{"compound": "YbHgSn", "space_group": "P63mc, #186", "method": "DFT-HSE06", "remark": "doubtful", "average DOS within approximately ±0.2 eV of the Fermi level [states/eV per atom]": 0.121}
{"compound": "Hf2S3(010) slab", "space_group": "C2/m, #12", "system": "film thickness 5.3 Å", "method": "HSE03", "average DOS within approximately ±0.2 eV of the Fermi level [states/eV per atom]": 0.298}
{"compound": "HoAsO4", "space_group": "I41/amd", "system": "(110) surface, 5.0 Å film", "method": "DFT-HSE06", "net magnetization [Bohr magnetons per atom]": 0.67}
{"compound": "Ga4Al3In3P4Sb6", "space_group": "Cm, #8", "method": "DFT-r2SCAN", "density ρ [g cm⁻³]": 4.778, "mean nearest-neighbor separation [Å]": 2.507, "lattice parameter a [Å]": 34.85, "b-axis length [Å]": 4.247, "lattice parameter c [Å]": 7.338, "conventional unit cell angle β [degrees]": 94.08}
{"compound": "BaRhIn2(001) slab", "space_group": "Cmcm, #63", "system": "film thickness 16.0 Å", "method": "PET-OMAD-S (machine-learned potential)", "specific surface energy [J m-2]": 0.84}
{"compound": "CaCu2As2", "space_group": "P4/nmm", "method": "DFT-r2SCAN", "volume per atom [Å³/atom]": 17.6}
{"compound": "Sr2Au4InSn3", "space_group": "C222, #21", "system": "Pt(Au) center (site 2 of 3), 1 in every 12 substituted", "method": "r²SCAN+SOC", "average DOS within approximately ±0.4 eV of the Fermi level [states/eV per atom]": 0.399}
{"compound": "Sr3CaZn2(110) slab", "space_group": "P4/mmm, #123", "system": "film thickness 10.9 Å", "method": "r²SCAN+SOC", "calculated bandgap [eV]": 0.00}
{"compound": "wurtzite-derived zinc silicon nitride", "system": "Ag(Zn) center, 1 in every 8 substituted", "method": "OFR2", "remark": "doubtful: it includes the strain energy of another functional's geometry", "ΔE_sub [eV]": 3.47}
{"compound": "Mg2ZnO3", "space_group": "Ama2, #40", "system": "Mg(i) (q = 0) center, 24 atoms per supercell", "method": "mTASK", "calculated largest energy gap near the Fermi level [eV]": 4.356, "calculated electronic gap between occupied and empty levels [eV]": 4.356}
{"compound": "TiFe2Si", "space_group": "Fm-3m", "method": "DFT-PBEsol", "volume per atom [Å³/atom]": 11.1}
{"compound": "Cu4Ni2InSn", "space_group": "Imma", "method": "PET-OMat-S (machine-learned potential)", "compression modulus [GPa]": 127}
{"compound": "Ga2PSb", "space_group": "I-42d", "method": "HISS", "calculated minimum direct energy gap [eV]": 1.960}
{"compound": "Re2SeTe3", "space_group": "P-1, #2", "system": "ultrathin sheet, 1L nanosheet", "method": "rVV10", "cleaving energy [J m-2]": 0.42}
{"compound": "In3B3P5As", "space_group": "P3m1, #156", "system": "Ga(B) center (next to 3 As and 1 P), 1 in every 9 substituted", "method": "DFT-r2SCAN", "ΔE_sub [eV]": -1.40}
{"compound": "Ba5Al5P", "space_group": "P-6m2, #187", "system": "V(Ba) (q = 0) center (9-fold site), 44 atoms per supercell", "method": "DFT-r2SCAN", "mean outward NN displacement Δr around the defect [Å]": -0.049, "maximum atomic displacement in the host lattice [Å]": 0.256}
{"compound": "wurtzite InP", "space_group": "P63mc", "system": "Al substituting for In, 1 in 24", "method": "DFT-r2SCAN", "ΔE_sub [eV]": -0.66}
{"compound": "La3Rh2PtSn3", "space_group": "P31m, #157", "system": "Sn(Rh) (q = 0) center, 27-atom host supercell, chemical potentials taken from the elemental phases", "method": "AM05", "remark": "doubtful: it includes the strain energy of another functional's geometry", "energy of formation [eV]": 0.47}
{"compound": "BaIr", "space_group": "P63/mmc", "system": "(11-20) surface, 7.9 Å film", "method": "DFT-r2SCAN", "electron work function [eV]": 2.61}
{"compound": "TaAl(110) slab", "space_group": "I41/amd, #141", "system": "film thickness 11.1 Å", "method": "r²SCAN+SOC", "calculated bandgap [eV]": 0.00, "expt.": "bulk TaAl (phase not stated): band gap 0 eV (metallic, no gap)"}
{"compound": "TiNi2Te3", "space_group": "P21/m, #11", "system": "Nb(Ti) center, 1 in every 4 substituted", "method": "rVV10", "ΔE_sub [eV]": 0.55}
{"compound": "Ag2Cu2In", "space_group": "R-3m, #166", "method": "DFT (LDA)", "average DOS within approximately ±0.2 eV of the Fermi level [states/eV per atom]": 0.283}
{"compound": "Hf2Ta3VC6", "space_group": "C2/m, #12", "method": "DFT-PBEsol", "average DOS within approximately ±0.4 eV of the Fermi level [states/eV per atom]": 0.324, "G_VRH [GPa]": 215.3, "isotropic Young's modulus in the Voigt–Reuss–Hill (VRH) scheme [GPa]": 521.0, "Poisson's ratio (Hill)": 0.210, "polycrystalline longitudinal sound velocity [km/s]": 6.757, "polycrystalline transverse sound velocity [km/s]": 4.094}
{"compound": "Ag2SiTe3", "space_group": "Cmc21, #36", "method": "DFT-PBEsol", "remark": "without LO-TO splitting", "highest phonon wavenumber at q = 0 (without LO–TO splitting) [1/cm]": 360}